First-principles data

gas-phase oxidative addition Mo(CH2CHCH2)Cp(CO) + HI → MoH(CH2CHCH2)CpI(CO)
functional: ωB97X-D3(BJ)
remark: the path may end in a higher isomer of the product
interatomic distance of the former I–H bond in the product: 4.25 angstrom